Compound, System, Method, Remark, Result
a-SiO2 with a surface fluorine concentration of 4.1 at./nm², "etch step (*O)2SiF2 + CH3F(g) → (*O)SiF3 + *OCH3 (CH3F breaking the Si-O back bond; once the site has reacted with 1 HF), central Si with r(Si–F) = 1.56, 1.57 Å and r(Si–O) = 1.60, 1.60 Å before reaction, scissile bond 1.60 Å, A_cell = 1.45 nm²", transition-state theory on RPBE//r2SCAN+rVV10, "r2SCAN+rVV10 missed its lab check on barriers; one patch of a glass that a learned potential made; one site of one small amorphous model; the surface is metastable, as it has a lower form", log base 10 of the number of barrier crossings per second per open site from the gas at 25 °C and 1 Torr -48.7; log base 10 of the number of barrier crossings per second per open site from the gas at 250 °C and 1 Torr -27.1; log base 10 of the number of barrier crossings per second per open site from the gas at 600 °C and 1 Torr -15.3
pristine β-Ga2O3(010), "etch step *Ga + *OH + HBr(g) → *Ga-Br + H2O(g) (HBr turning OH into H2O; once the site has reacted with 1 HBr), in-plane cell area of 1.37 nm²", transition-state theory on HSE06-D3(BJ)//r2SCAN+rVV10, "not checked against measurements; a barrierless path may exist; the barrier may be largely the molecule's release from another site; the surface is metastable, as it has a lower form", log base 10 of the number of barrier crossings per second per open site from the gas at 250 °C and 1 Torr 3.7; log base 10 of the number of barrier crossings per second per open site from the gas at 600 °C and 1 Torr 3.3; log10 of the elementary-step rate constant in s⁻¹ from the adsorbed state at T = 25 °C 3.3; log10 of the elementary-step rate constant in s⁻¹ from the adsorbed state at T = 250 °C 7.1; log10 of the elementary-step rate constant in s⁻¹ from the adsorbed state at T = 600 °C 9.2
H-terminated Si(111), "reaction GaCH3(g) + H* → GaH(CH3)* (insertion in a surface bond) at a surface Si atom, surface supercell of 1.15 nm²", transition-state theory on rev-vdW-DF2//r2SCAN+rVV10, not checked against measurements, "decadic logarithm of the rate per available site in 1/s, from the gas phase over the barrier, at 1 Torr and 400 °C -0.9; decadic logarithm of the rate per available site in 1/s, from the gas phase over the barrier, at 1 Torr and 600 °C -0.2; decadic logarithm of the rate per available site in 1/s, from the gas phase over the barrier, at 1 Torr and 800 °C 0.3; decadic logarithm of the rate per available site in 1/s, from the gas phase over the barrier, at 1 Torr and 1000 °C 0.6; log10 k_ads→TS (k in s⁻¹) at 400 °C 8.2"
dimerized Ge(100)-(2×1) with one terminal Ge-H bond per dimer atom, "etch step (*Ge)2(*GeH)GeBr + HF(g) → (*Ge)2GeBrF + *GeH2 (HF breaking the Ge-Ge dimer bond), in-plane cell area of 1.28 nm²", transition-state theory on rev-vdW-DF2//r2SCAN+rVV10, r2SCAN+rVV10 missed its lab check on barriers, log base 10 of the number of barrier crossings per second per open site from the gas at 25 °C and 1 Torr -14.3; log base 10 of the number of barrier crossings per second per open site from the gas at 250 °C and 1 Torr -6.8; log base 10 of the number of barrier crossings per second per open site from the gas at 600 °C and 1 Torr -2.7; log10 of the elementary-step rate constant in s⁻¹ from the adsorbed state at T = 25 °C -10.0; log10 of the elementary-step rate constant in s⁻¹ from the adsorbed state at T = 250 °C -0.3; log10 of the elementary-step rate constant in s⁻¹ from the adsorbed state at T = 600 °C 4.8
"Si0.5Ge0.5(100)-(2×1), with one F on each dimer atom", "etch step F2(g) → F (on a further Ge) + F (on its neighbour Ge and a further Ge), with the surface's Ge-Ge parted (the first reaction of F2 near the Si-Ge back bond of (*Ge)2SiF2; once the site has reacted with 1 F2), near the site: one Ge atom starts bonded to Si at 2.37, Ge at 2.43, Ge at 2.44, Ge at 2.44 Å, 1.22 nm² cell", transition-state theory on r2SCAN+rVV10, this method missed its lab check on barriers; another bond may react more easily; one random arrangement of the alloy, "log10 of the rate in s⁻¹ at which a free site reacts over the barrier with the gas at 1 Torr, 250 °C 4.8; log10 of the rate in s⁻¹ at which a free site reacts over the barrier with the gas at 1 Torr, 600 °C 4.4"
β-Si3N4(0001) with 6.0 NH2 and 6.0 NH per nm², "reaction N-H* + SiHMe3 → N-SiMe3* + H2 (first ligand exchange), 1.50 nm² cell", transition-state theory on HSE06-D3(BJ)//r2SCAN+rVV10, r2SCAN+rVV10 missed its lab check on barriers, "decadic logarithm of the rate of passage over the barrier (s⁻¹ per empty site) starting from gas at 1 Torr and 100 °C -17.1; decadic logarithm of the rate of passage over the barrier (s⁻¹ per empty site) starting from gas at 1 Torr and 200 °C -13.5; decadic logarithm of the rate of passage over the barrier (s⁻¹ per empty site) starting from gas at 1 Torr and 300 °C -11.1; decadic logarithm of the rate of passage over the barrier (s⁻¹ per empty site) starting from gas at 1 Torr and 400 °C -9.4; log10 surface reaction rate constant (s⁻¹, from the adsorbed state, 100 °C) -10.5; log10 surface reaction rate constant (s⁻¹, from the adsorbed state, 200 °C) -5.9"
PbF2(111) in the β phase, "ligand transfer F* + SiHCl(CH3)2 → Cl* + SiHF(CH3)2, which hands Cl to a top Pb atom (originally bonded to 7 F), cell area 1.35 nm²", transition-state theory on r2SCAN+rVV10, this method missed its lab check on barriers, "log10 of the rate in s⁻¹ at which a free site reacts over the barrier with the gas at 1 Torr, 150 °C -0.1; log10 of the rate in s⁻¹ at which a free site reacts over the barrier with the gas at 1 Torr, 250 °C -0.1; log10 of the rate in s⁻¹ at which a free site reacts over the barrier with the gas at 1 Torr, 350 °C 0.0; log10 k_ads→TS (s⁻¹) at 150 °C, adsorbed state as reactant 6.6; log10 k_ads→TS (s⁻¹) at 250 °C, adsorbed state as reactant 7.6; log10 k_ads→TS (s⁻¹) at 350 °C, adsorbed state as reactant 8.2"
H-terminated 4H-SiC(0001) with one H per surface Si, "reaction Si-H* + AlMe3 → Si-AlMe2* + CH4 (ligand exchange on a hydrogen-ended surface), simulation cell of area 0.98 nm²", transition-state theory on HSE06-D3(BJ)//r2SCAN+rVV10 with a CCSD(T) cluster correction, not checked against measurements; on the hexagonally stacked one of this polytype's two terraces, "decadic logarithm of the rate of passage over the barrier (s⁻¹ per empty site) starting from gas at 1 Torr and 100 °C -19.8; decadic logarithm of the rate of passage over the barrier (s⁻¹ per empty site) starting from gas at 1 Torr and 200 °C -15.8; decadic logarithm of the rate of passage over the barrier (s⁻¹ per empty site) starting from gas at 1 Torr and 300 °C -13.1; decadic logarithm of the rate of passage over the barrier (s⁻¹ per empty site) starting from gas at 1 Torr and 400 °C -11.2; log10 surface reaction rate constant (s⁻¹, from the adsorbed state, 100 °C) -13.5; log10 surface reaction rate constant (s⁻¹, from the adsorbed state, 200 °C) -8.2"
"hydroxylated In2O3 (bixbyite) (111), 3.4 bridging OH/nm^2", "reaction OH* + MeOH → OMe* + H2O (surface group's replacement), surface supercell of 1.78 nm²", transition-state theory on RPBE//r2SCAN+rVV10, not checked against measurements; the barrier may be largely the molecule's release from another site; the products lie above the transition state, "decadic logarithm of the rate per available site in 1/s, from the gas phase over the barrier, at 1 Torr and 400 °C -0.7; log10 k_ads→TS (k in s⁻¹) at 100 °C 4.7; log10 k_ads→TS (k in s⁻¹) at 200 °C 6.4; log10 k_ads→TS (k in s⁻¹) at 300 °C 7.5; log10 k_ads→TS (k in s⁻¹) at 400 °C 8.3"
hydroxylated m-HfO2(-111) with 2.3 terminal and 2.3 bridging OH groups per nm², "reaction O-Ta(NMe2)4* + H2O → O-Ta(NMe2)3(OH)* + HNMe2 (co-reactant's ligand exchange; following O-H* + Ta(NMe2)5 → O-Ta(NMe2)4* + HNMe2; the grafted Ta is bonded to one O and one OH of the surface), surface supercell of 1.31 nm²", transition-state theory on HSE06-D3(BJ)//r2SCAN+rVV10, r2SCAN+rVV10 missed its lab check on barriers; a barrierless path may exist; the barrier may be largely the molecule's release from another site, "decadic logarithm of the rate per available site in 1/s, from the gas phase over the barrier, at 1 Torr and 200 °C -1.5; decadic logarithm of the rate per available site in 1/s, from the gas phase over the barrier, at 1 Torr and 300 °C -0.9; decadic logarithm of the rate per available site in 1/s, from the gas phase over the barrier, at 1 Torr and 400 °C -0.4; log10 k_ads→TS (k in s⁻¹) at 100 °C -3.3; log10 k_ads→TS (k in s⁻¹) at 200 °C 0.3; log10 k_ads→TS (k in s⁻¹) at 300 °C 2.6"
"chlorinated α-Al2O3(0001) (terminal Cl density 5.1 nm⁻², bridging OH density 5.1 nm⁻²)", "reaction O-H* + WF6 → O-WF5* + HF (first ligand exchange), simulation cell of area 1.37 nm²", transition-state theory on HSE06-D3(BJ)//r2SCAN+rVV10, r2SCAN+rVV10 missed its lab check on barriers; a higher saddle may lie on the way; a lower path may exist; other bonds change too, decadic logarithm of the rate of passage over the barrier (s⁻¹ per empty site) starting from gas at 1 Torr and 100 °C -33.9; decadic logarithm of the rate of passage over the barrier (s⁻¹ per empty site) starting from gas at 1 Torr and 200 °C -26.6; decadic logarithm of the rate of passage over the barrier (s⁻¹ per empty site) starting from gas at 1 Torr and 300 °C -21.8; decadic logarithm of the rate of passage over the barrier (s⁻¹ per empty site) starting from gas at 1 Torr and 400 °C -18.4
clean AlN(10-10), "reaction GeH4(g) → GeH3* + H* (dissociative adsorption; GeH3 goes to the Al atom and H to the N atom) at two top atoms that face each other across a trough (bare Al and bare N), 1.23 nm² cell", transition-state theory on RPBE//r2SCAN+rVV10, r2SCAN+rVV10 missed its lab check on barriers, "decadic logarithm of the rate per available site in 1/s, from the gas phase over the barrier, at 1 Torr and 1100 °C 2.1; decadic logarithm of the rate per available site in 1/s, from the gas phase over the barrier, at 1 Torr and 1350 °C 2.4; decadic logarithm of the rate per available site in 1/s, from the gas phase over the barrier, at 1 Torr and 1600 °C 2.6"
clean GaAs(001)-β2(2×4), "reaction H2O(g) → OH* + H* (dissociative adsorption; OH goes to the Ga atom and H to the As atom) at a threefold atom at the trench's edge and the dimer atom that it bears (bare Ga and bare As), surface supercell of 2.55 nm²", transition-state theory on ωB97M-V//r2SCAN+rVV10, r2SCAN+rVV10 missed its lab check on barriers, "decadic logarithm of the rate per available site in 1/s, from the gas phase over the barrier, at 1 Torr and 400 °C -1.2; decadic logarithm of the rate per available site in 1/s, from the gas phase over the barrier, at 1 Torr and 550 °C -0.5; decadic logarithm of the rate per available site in 1/s, from the gas phase over the barrier, at 1 Torr and 700 °C 0.1; log10 k_ads→TS (k in s⁻¹) at 400 °C 3.2; log10 k_ads→TS (k in s⁻¹) at 550 °C 5.0; log10 k_ads→TS (k in s⁻¹) at 700 °C 6.2"
ScF3(100) at its fivefold site, "ligand transfer F* + GeCl4 → Cl* + GeFCl3, which hands Cl to a top Sc atom (originally bonded to 5 F), 1.62 nm² cell", transition-state theory on RPBE//r2SCAN+rVV10, r2SCAN+rVV10 missed its lab check on barriers, "log10 of the rate in s⁻¹ at which a free site reacts over the barrier with the gas at 1 Torr, 150 °C -11.7; log10 of the rate in s⁻¹ at which a free site reacts over the barrier with the gas at 1 Torr, 250 °C -9.5; log10 of the rate in s⁻¹ at which a free site reacts over the barrier with the gas at 1 Torr, 350 °C -7.9"
clean InN(11-20), "reaction GeH4(g) → GeH3* + H* (dissociative adsorption; GeH3 goes to the N atom and H to the In atom) at two bonded surface atoms (bare In and bare N), 1.40 nm² cell", transition-state theory on RPBE//r2SCAN+rVV10, r2SCAN+rVV10 missed its lab check on barriers, "decadic logarithm of the rate per available site in 1/s, from the gas phase over the barrier, at 1 Torr and 400 °C -4.0; decadic logarithm of the rate per available site in 1/s, from the gas phase over the barrier, at 1 Torr and 550 °C -2.8; decadic logarithm of the rate per available site in 1/s, from the gas phase over the barrier, at 1 Torr and 700 °C -1.9"
H-covered GaN(0001) surface, "reaction SiH2Cl2(g) + H* → SiH2Cl* + HCl(g) (exchange with a surface group; the molecule's Cl atom bonds to the surface group's H atom, and the rest of the molecule stays on the surface) at a surface Ga atom, H coverage of 3/4 monolayer, surface supercell of 1.05 nm²", transition-state theory on RPBE//r2SCAN+rVV10, not checked against measurements, "decadic logarithm of the rate per available site in 1/s, from the gas phase over the barrier, at 1 Torr and 700 °C -4.8; decadic logarithm of the rate per available site in 1/s, from the gas phase over the barrier, at 1 Torr and 900 °C -3.6; decadic logarithm of the rate per available site in 1/s, from the gas phase over the barrier, at 1 Torr and 1100 °C -2.7"
Cl/Ge(001)-(2×1), "reaction Ge2H6(g) + Cl* → GeH3* + GeH3Cl(g) (exchange with a surface group; the two bonds swap partners) at a surface Sn atom next to Ge, surface supercell of 2.56 nm²", transition-state theory on rev-vdW-DF2//r2SCAN+rVV10, not checked against measurements; other bonds change too, "decadic logarithm of the rate per available site in 1/s, from the gas phase over the barrier, at 1 Torr and 300 °C -8.3; decadic logarithm of the rate per available site in 1/s, from the gas phase over the barrier, at 1 Torr and 400 °C -6.7; decadic logarithm of the rate per available site in 1/s, from the gas phase over the barrier, at 1 Torr and 500 °C -5.4; log10 k_ads→TS (k in s⁻¹) at 300 °C 1.5; log10 k_ads→TS (k in s⁻¹) at 400 °C 3.4; log10 k_ads→TS (k in s⁻¹) at 500 °C 4.8"
otherwise H-covered diamond(001)-2×1, "reaction C2H2(g) → C2H2* (addition to dangling bonds; one C atom bonds to the bare site) at a bare C atom, a neighbouring C bears H, 1.01 nm² cell", transition-state theory on r2SCAN+rVV10, this method missed its lab check on barriers, "decadic logarithm of the rate per available site in 1/s, from the gas phase over the barrier, at 1 Torr and 700 °C 3.3; decadic logarithm of the rate per available site in 1/s, from the gas phase over the barrier, at 1 Torr and 900 °C 3.4; decadic logarithm of the rate per available site in 1/s, from the gas phase over the barrier, at 1 Torr and 1100 °C 3.5"